Mg3Zn3S2Te4 [P1], Cu substituting for Mg (next to 2 S and 2 Te), 1 in 9 by r2SCAN+D3(BJ)-ATM -> net spin moment of the cell 1 μB, largest spin moment on one atom 0.228 μB
C5Ta4W, film with its surfaces parallel to the (100) planes, ~14 Å thick ({211} of the parent cubic lattice), outermost Ta replaced by V by HISS -> net magnetic moment 0.12 μB/atom
Pt2SSe7Sn2 [P1, #1], neutral Se antisite on the Pt site (SePt) (next to 6 Se), 36-atom host supercell, chemical potentials taken from the elemental phases by PET-OMAD-S (machine-learned potential) (remark: doubtful: it includes the strain energy of another functional's geometry) -> formation energy 1.67 eV
As2La2Rh [P6_3/mmc, #194], (10-10) surface plane, 11.0 Å thick film by r2SCAN meta-GGA -> work function 3.13 eV
HgTi [P4/mmm, #123] by HSE06 hybrid DFT -> density of states within about 0.2 eV of the Fermi level 0.490 states/eV per atom, spin polarisation near the Fermi level 16.48 %, largest spin moment on one atom 1.049 μB
CoIr2Rh9 [P4/mmm, #123], neutral Ir vacancy (VIr), cell size N_atoms = 48 by DFT (PBEsol) (remark: not the ground state) -> density of states within about 0.4 eV of the Fermi level 1.291 states/eV per atom, spin polarisation near the Fermi level -1.35 %, net spin moment of the cell 8.278 μB, largest spin moment on one atom 1.732 μB
AsPSb2Zr4 [P-3m1, #164], (11-20) surface plane, 3.8 Å thick film by vdW-DF-C09 -> work function 4.50 eV
Au6BaSi8 [R-3, #148], neutral native Si interstitial (Si(i)), cell size N_atoms = 30 by DFT (PBEsol) -> density of states within about 0.4 eV of the Fermi level 0.312 states/eV per atom
CeMnSi [P4/nmm, #129], neutral Mn antisite on the Si site (MnSi), 24-atom host supercell, chemical potentials taken from the elemental phases by DFT (PBEsol) -> formation energy 2.37 eV
Bi3InSb2Te9, ultrathin sheet by r2SCAN meta-GGA (remark: doubtful) -> electron affinity 4.53 eV
Cu4Sc3Sn2 [P31m, #157], Pt substituting for Cu (PtCu) (9-fold site), 1 out of 12 by N12 -> density of states within about 0.4 eV of the Fermi level 0.629 states/eV per atom
Ag3RbTe2 [C2/m, #12] by MACE-MPA-0 (machine-learned potential) -> volume 38.3 Å³/atom
PtSeTe [C2/m, #12] by r2SCAN+D3(BJ) -> lattice constant a 12.45 Å, lattice constant b 3.894 Å, lattice constant c 12.40 Å, β of the conventional cell 114.2 °
3R-S2W, ultrathin sheet, 4 monolayers by TASK (remark: doubtful) -> electron affinity 3.92 eV
ordered Nb2W0.5Mo2.5 [P4/mmm, #123] by r2SCAN meta-GGA -> density of states within about 0.2 eV of the Fermi level 0.566 states/eV per atom
LiBa5Nb4O15 [R-3m], neutral Nb vacancy (6-fold site), 25-atom cell by HSE06 hybrid DFT -> density of states within about 0.4 eV of the Fermi level 0.704 states/eV per atom
ordered In0.75Ga0.25Se [Cm, #8] by HISS+SOC -> calculated band gap 1.53 eV
Au2BaCaSb2 [P-3m1, #164], neutral Ca vacancy (VCa), cell size N_atoms = 24 by r2SCAN meta-GGA -> mean outward shift of the defect site's first shell of neighbours -0.025 Å, largest shift of a host atom 0.115 Å
Sr2In3 [C2/m], Hg substituting for In (9-fold site), 1 in 18 by SevenNet-0 (machine-learned potential) -> substitution energy -0.18 eV
SbScSe2Te [P1, #1], Br substituting for Te (BrTe) (next to 2 Sb and 1 Sc), 1 out of 6 by r2SCAN+D3(BJ) -> lattice constant a 3.954 Å, lattice constant b 7.181 Å, lattice constant c 10.20 Å, mean distance from the doped site to its 3 nearest neighbours 2.970 Å, change in volume per atom -0.238 %
ORbTl [C2/m, #12], (010) surface plane, 11.0 Å thick film by HSE06 hybrid DFT -> mean distance to the nearest neighbour 2.414 Å, distance between the film's outermost nuclei 9.493 Å, shortest distance between two atoms 2.179 Å
Pt2Ni3 [I4/mmm], (110) surface, 5.7 Å film by HSEsol -> calculated band gap 0.00 eV
Ag2CoSe8Sn3 [R-3m, #166] by HSE06 hybrid DFT -> largest spin moment on one atom 1.319 μB
HfRhScZn [P4mm, #99] by HSE06 hybrid DFT -> density of states within about 0.4 eV of the Fermi level 0.481 states/eV per atom